First-principles data

DFT-r2SCAN run on Cu₄Zn₃Ga (No. 123) finished: bandwidth of hyperbolic dispersion = 0.00 eV, C* (CIE L*C*h) = 6, CIELAB lightness = 77, CIE a* = -2, b* = -6, minimum plasma energy over polarizations = 8.91 eV
r2SCAN+rVV10 run on Li₆CuIn₁₂ (No. 148) finished: bandwidth of hyperbolic dispersion = 0.00 eV, C* (CIE L*C*h) = 1, CIELAB lightness = 92, CIE a* = 0.00, b* = 1, minimum plasma energy over polarizations = 4.79 eV